Calculated properties

compound	symmetry	system	method	remark	result
VW3	Immm, No. 71	(010)-plane biaxial strain: -2.4%	MS2	-	mean density of states in a window of roughly ±0.2 eV centred on EF 0.411 states/eV per atom; Fermi-surface average of vF 7.159 10⁵ m/s
4H-Ag	-	-1% strain applied along the [0001] axis	DFT (r2SCAN)	doubtful: the k-mesh, or the interpolation on it, may be too coarse	strain energy per atom 0.602 meV per atom; uniaxial stress σ (positive in tension) -1.332 GPa
MnNbO6Sr2	Fm-3m, No. 225	initial symmetry I4/mmm	hybrid DFT (HSE06)	doubtful: the cell's symmetry or starting geometry may have kept it from a lower structure	computed VBM–CBM gap 0.00 eV
Sr4Zn	I4/mmm, No. 139	(100)-plane biaxial strain: +1.2%	hybrid DFT (HSE06)	-	computed VBM–CBM gap 0.00 eV
LaZnAl2Ga	I4mm	-	PET-OMAD-S (machine-learned potential)	-	bulk modulus B0 72 GPa
AsPdRh	P4/nmm, No. 129	-	DFT (r2SCAN)	-	V/N 15.5 A^3/atom
AgBi3O6	P2/m, No. 10	in the unit cell of CuBi3O6	B3LYP	-	computed VBM–CBM gap 2.02 eV
HfS3TeV	P3m1, No. 156	(0001)-plane biaxial strain: -3%	rev-vdW-DF2	-	V/N 20.9 A^3/atom